Simulation summary

initially bare wurtzite ZnO(10-10) after replacing 4.5 O per nm² by 2 Br apiece, removal of one surface atom as ZnBr2(g), surface area of 1.34 nm² per cell; rev-vdW-DF2//r²SCAN+rVV10 (remark: not checked against measurements; a rebuilt layer, which a real surface needn't reach; an upper bound); energy of removal at the most favourable site found, using surface ligands where any are needed: 1.91 eV
initially clean Cu(100) after adsorption of 1.0 Br atoms per nm², removal of one surface atom as Cu(g), surface area of 1.01 nm² per cell; rev-vdW-DF2//r²SCAN+rVV10 (remark: not checked against measurements; an upper bound); energy of removal at the most favourable site found, using surface ligands where any are needed: 3.96 eV
rearranged configuration of a-SiO2 with free surface OH after HF adsorption at 2.8 molecules/nm², removal of one surface atom as H2O(g), surface area of 1.45 nm² per cell; HSE06//r²SCAN+rVV10 (remark: not checked against measurements; a rebuilt layer, which a real surface needn't reach; an upper bound; one patch of a glass that a learned potential made); energy of removal at the most favourable site found, using surface ligands where any are needed: 0.40 eV
initially clean Mo(100) after adsorption of 15.2 S atoms per nm², removal of one surface atom as Mo(g), surface area of 0.79 nm² per cell; rev-vdW-DF2//r²SCAN+rVV10 (remark: not checked against measurements; a rebuilt layer, which a real surface needn't reach; an upper bound; r2SCAN+rVV10's magnetism here may be an artefact); energy of removal at the most favourable site found, using surface ligands where any are needed: 7.84 eV
H-covered Si(111) at 3.9 H atoms/nm², starting from the clean (2×2) reconstruction with adatoms and rest atoms, removal of one surface atom as SiH(g), surface area of 1.53 nm² per cell; r²SCAN+rVV10 (remark: not checked against measurements; an upper bound); energy of removal at the most favourable site found, using surface ligands where any are needed: 4.81 eV
initially bare (110)-oriented rutile TiO2 after a surface uptake of 1.7 × 10¹⁴ HCl/cm², removal of one surface atom as H2O(g), surface area of 1.15 nm² per cell; r²SCAN+rVV10 (remark: not checked against measurements; an upper bound; sensitive to the slab's thickness); energy of removal at the most favourable site found, using surface ligands where any are needed: 3.00 eV
initially bare amorphous InGaZnO4, after replacing 7.7 O per nm² by 2 Cl each, removal of one surface atom as InCl3(g), 1.16 nm² cell; RPBE//r²SCAN+rVV10 (remark: not checked against measurements; a rebuilt layer, which a real surface needn't reach; an upper bound; one patch of a glass that a learned potential made); energy of removal at the most favourable site found, using surface ligands where any are needed: 0.28 eV
fluorinated α-Al2O3(0001) (15.3 bridging F/nm²) after adsorption of 1.5 HF/nm², removal of one surface atom as H2O(g), surface area of 1.37 nm² per cell; HSE06//r²SCAN+rVV10 (remark: not checked against measurements; a rebuilt layer, which a real surface needn't reach; an upper bound); energy of removal at the most favourable site found, using surface ligands where any are needed: 0.75 eV